DFT results

| compound | case | functional | remark | Marcus barrier height for electron trapping at the defect with charge +4 [eV] |
|---|---|---|---|---|
| monoclinic hafnium oxide | N on the O site, on the O site with 3 Hf neighbours at a mean 2.08 Å, net spin 1 μB at charge +4 and 0 μB at charge +3, in a metastable form at charge +3 | HSE | it has rearranged away from the named sites; one charge is never the lowest (negative U); other motions may carry the capture; such barriers missed their lab check, and real ones can be far lower | 0.73 |